According to HISS, a neutral B interstitial in Co-Al compound Co7Al (space group Fm-3m) (32-atom supercell) (remark: doubtful: the cells may be in different spin or electronic states, so their differences needn't come from the stated change) has a DOS within ~0.4 eV of EF of 0.163 states/eV per atom, a spin polarisation in the vicinity of the Fermi level of 36.35 %, a net spin magnetization integrated over the cell of 48.16 Bohr magnetons and a maximum local spin moment of 2.200 Bohr magnetons. According to DFT-r2SCAN, Zr2Ta4C5Si (space group Pm) has a DOS within ~0.4 eV of EF of 0.292 states/eV per atom. According to DFT-HSE06, Li substituting for Ga (site 2 of 3) in La2Zn3Ga4Sn (space group C222) (1 in 12) has a DOS within ~0.4 eV of EF of 0.254 states/eV per atom. According to DFT (LDA), a Re-for-Ti substitution in rock-salt titanium(IV) carbide (Re doping level: 12.5%) has a DOS within ~0.4 eV of EF of 0.333 states/eV per atom. According to r2SCAN+D3(BJ), hexagonal Sb2Te has a DOS within ~0.4 eV of EF of 0.161 states/eV per atom. According to DFT-HSE06, a Cu-for-Ir substitution in Ti-Ir-Pd compound Ti6IrPd (space group Pm-3) (sublattice concentration 1/4) has a DOS within ~0.4 eV of EF of 0.900 states/eV per atom. At the DFT-PBEsol level, a neutral O vacancy (next to 1 V) in VRuMo2O10 (space group P4) (28-atom cell) shows a DOS within ~0.4 eV of EF of 0.311 states/eV per atom and a maximum local spin moment of 1.021 Bohr magnetons. According to DFT-PBEsol, MnFeSi2 (space group P21) has a DOS within ~0.4 eV of EF of 0.841 states/eV per atom, a spin polarisation in the vicinity of the Fermi level of -15.21 % and a maximum local spin moment of 0.654 Bohr magnetons. According to DFT (LDA), SrPd2Ga (space group R-3m) has a DOS within ~0.4 eV of EF of 0.406 states/eV per atom. According to DFT-r2SCAN, Ca2Ir3O8 (space group R-3m) has a DOS within ~0.4 eV of EF of 0.543 states/eV per atom. According to BLYP, V3Mo5N8 (space group P2/m) has a DOS within ~0.4 eV of EF of 0.389 states/eV per atom. At the DFT-PBEsol level, a neutral Zr vacancy (next to 5 Ni, 7 V and 4 Zr) in ZrVNi (space group Amm2) (36-atom cell) shows a DOS within ~0.4 eV of EF of 1.195 states/eV per atom. According to BLYP, the V-Co compound VCo3 (space group Pm-3m) has a DOS within ~0.4 eV of EF of 0.986 states/eV per atom. At the DFT-r2SCAN level, the palladium silicide Pd8Si (space group I4/mmm) shows a DOS within ~0.4 eV of EF of 0.946 states/eV per atom. According to HSE12, a Ta-for-Ti substitution in Zr-Ti-Ga compound Zr2TiGa2 (space group C2/m) (sublattice concentration 1/7) has a DOS within ~0.4 eV of EF of 0.544 states/eV per atom. According to DFT-r2SCAN, a neutral Co-on-B antisite defect in scandium cobalt boride Sc2Co6B (space group Fm-3m) (36-atom supercell) has a DOS within ~0.4 eV of EF of 0.618 states/eV per atom, a spin polarisation in the vicinity of the Fermi level of -74.39 %, a net spin magnetization integrated over the cell of 22.82 Bohr magnetons and a maximum local spin moment of 1.946 Bohr magnetons. At the DFT-PBEsol level, a neutral Rh vacancy (4-fold site) in LaRh6Si3Sb (space group P-6m2) (33-atom cell) shows a DOS within ~0.4 eV of EF of 0.424 states/eV per atom. According to OFR2, Mn5Si3-type Si3Zr5 has a DOS within ~0.4 eV of EF of 0.523 states/eV per atom. According to DFT-r2SCAN, a neutral Au-on-Ag antisite defect (site 6 of 7) in Au-Ag-Zn compound AuAg14Zn (space group Amm2) (32-atom supercell) has a DOS within ~0.4 eV of EF of 0.243 states/eV per atom. At the DFT-r2SCAN level, the hafnium zirconium cobalt silicide HfZr2Co4Si4 (space group Imm2) shows a DOS within ~0.4 eV of EF of 0.636 states/eV per atom and an enthalpy of mixing ΔH_mix from the Immm end members Hf3Co4Si4 and Zr3Co4Si4 of -7.820 meV per atom. At the optPBE-vdW level, a neutral Zr interstitial in MgZr3C2 (space group P63/mmc) (36-atom cell) shows a DOS within ~0.4 eV of EF of 0.502 states/eV per atom. At the DFT-PBEsol level, Pd substituting for Sn in delta-AuSn (space group P63/mmc) (25% Pd) shows a DOS within ~0.4 eV of EF of 0.466 states/eV per atom. According to DFT-HSE06, MgSc2Zn (space group P4mm) has a DOS within ~0.4 eV of EF of 0.650 states/eV per atom. According to DFT-r2SCAN, Ni substituting for Cu in Cu2In2Sb (space group C2/m) (1 in 12) has a DOS within ~0.4 eV of EF of 0.367 states/eV per atom. At the DFT-HSE06 level, a Ge-for-Si substitution in lutetium gold silicide LuAuSi (space group P-6m2) (sublattice concentration 1/8) shows a DOS within ~0.4 eV of EF of 0.175 states/eV per atom. At the HSE03 level, a neutral Ba vacancy defect in barium platinum arsenide Ba2Pt8As (space group Cm) (33-atom supercell) shows a DOS within ~0.4 eV of EF of 0.435 states/eV per atom. At the DFT (LDA) level, a neutral Ca vacancy defect (site 1 of 2) in As5Ca8S (space group I-4) (28-atom supercell) shows a DOS within ~0.4 eV of EF of 0.035 states/eV per atom. According to vdW-DF-cx, a neutral Pt vacancy defect (next to 12 Pt) in Pt-Al compound Pt7Al (space group Fm-3m) (32-atom supercell) has a DOS within ~0.4 eV of EF of 1.050 states/eV per atom. At the DFT-HSE06 level, MgIn7 (space group Fm-3m) (remark: doubtful) shows a DOS within ~0.4 eV of EF of 0.478 states/eV per atom. At the r2SCAN+rVV10 level, the tin germanide SnGe6 (space group Imm2) shows a DOS within ~0.4 eV of EF of 0.034 states/eV per atom. At the DFT-PBEsol level, a Se-for-N substitution (next to 2 Hf, 2 Nb and 2 Ti) in hafnium titanium niobium nitride HfTi2NbN4 (space group Cmmm) (sublattice concentration 1/16) shows a DOS within ~0.4 eV of EF of 0.383 states/eV per atom. At the DFT-PBEsol level, an Au-for-Pt substitution in zirconium platinum silicide Zr2PtSi2 (space group P4/mbm) (sublattice concentration 1/6) shows a DOS within ~0.4 eV of EF of 0.432 states/eV per atom.